1. reaction Ru(Me-amd)2(CO)2* → Ru(CH3NC(CH3)NCH2)(Me-amd)(CO)2* + H* on Ru(0001) precovered with 5.0 CH3 per nm², 1.59 nm² cell, Me-amd: N,N'-dimethylacetamidinate: r2SCAN+rVV10//rev-vdW-DF2 (remark: the same calculation in rev-vdW-DF2 missed its lab check on clean surfaces' barriers; the clean surface was searched harder than the layer; it binds differently on the clean surface) energy of the transition state less that on the clean surface, both relative to the gas 3.06 eV
2. loss of one H atom from adsorbed NH₃ to the Mo(321) surface, leaving NH₂* and H*, at a C₆H₆ precoverage of 1.2 per nm², in-plane cell area 1.67 nm²: RPBE//rev-vdW-DF2 (remark: the clean surface's cell may differ in width) energy of the transition state less that on the clean surface, both relative to the gas 0.07 eV
3. the reaction CH3OH* → CH3* + OH* on Ir(211) precovered with 1.6 hfac per nm², 1.82 nm² cell, hfac: hexafluoroacetylacetonate: RPBE//rev-vdW-DF2 (remark: the clean surface's cell may differ in width) energy of the transition state less that on the clean surface, both relative to the gas -0.39 eV